formula; symmetry; case; theory; remark; result; lab value
WMoS2Se2; P3m1; -; PBE+D3(BJ); -; "unit cell dimension a 3.214 Å; c 24.87 Å; ρ 7.493 g cm⁻³; avg. NN distance r_NN 2.448 Å; shortest Mo–neighbor distance in the first coordination shell 2.405 Å; maximum first-shell bond length around molybdenum 2.523 Å"; -
Pb2BiTaO6; P4/mmm; -; DFT-r2SCAN; -; density of states within about 0.2 eV of the Fermi energy 0.195 states/eV per atom; -
W3Ge2Si4; Fmm2; -; WC; -; calculated bandgap 0.00 eV; -
CaCdIn10; #191; -; PET-OMAD-S (machine-learned potential); -; heat of formation 0.03 eV per atom; -
ordered LiCl0.5Br0.5; #166; +0.75% shear deformation between [1-100] and [0001]; PET-OMat-S (machine-learned potential); -; "strain energy 0.052 meV/atom; tangential stress 0.117 GPa"; -
NbVN2; Pmm2; +0.75% biaxial strain in the (001) plane; PET-OMat-S (machine-learned potential); -; "strain energy 2.609 meV/atom; mean in-plane stress σ_∥ (positive = tensile) 5.467 GPa"; -
InGa2AlO6; R3; +1.12% shear strain between [0001] and [11-20]; DFT-r2SCAN; -; "avg. NN distance r_NN 1.933 Å; shortest Al–neighbor distance in the first coordination shell 1.907 Å; maximum first-shell bond length around aluminum 1.954 Å"; -
Al3PAsSb; #156; +0.75% shear deformation between [0001] and [11-20]; DFT-r2SCAN; -; "avg. NN distance r_NN 2.453 Å; shortest Al–neighbor distance in the first coordination shell 2.370 Å; maximum first-shell bond length around aluminum 2.658 Å"; -
zinc blende GaN; #216; -; DFT-PBE; -; calculated smallest valence-to-conduction band gap at the same k-point 1.786 eV; band gap 3.24 eV (zincblende, 300 K, direct)
Ce2GaScO6; #123; at 10 GPa; DFT (LDA); -; "unit cell dimension a 3.857 Å; c 7.599 Å; ρ 7.212 g cm⁻³; avg. NN distance r_NN 2.049 Å; mean Ce-site bond distance (CN = 12) 2.714 Å"; -
KMgBO3; #194; -; DFT-PBEsol; -; "hole eff. mass (directional harmonic avg.) 1.249 mₑ; shear modulus (VRH average) 44.52 GPa; modulus of elasticity (Hill average) 117.4 GPa; Poisson's ratio (Voigt–Reuss–Hill average) 0.319"; -
TaVGe2; #166; -; DFT-PBE; not the ground state; calculated bandgap 0.00 eV; -
Ta2NbMoCo8; #156; +1.6% strain applied along the [0001] axis; DFT-PBE; -; net spin moment 0.48 μB/atom; -
PbHfTa2Se8; #8; with the lattice vectors of PbTiTa2Se8; DFT-PBEsol; -; "avg. NN distance r_NN 2.496 Å; mean Hf-site bond distance (CN = 5) 2.540 Å"; -
Zr3SSe5; -; nanosheet, with the lattice vectors of Pt3SSe5; DFT-HSE06; -; calculated smallest valence-to-conduction band gap at the same k-point 1.231 eV; -
Cu2InAlO4; #12; (001) in-plane biaxial strain of -1%; DFT-r2SCAN; -; "strain energy 2.295 meV/atom; mean in-plane stress σ_∥ (positive = tensile) -3.130 GPa"; -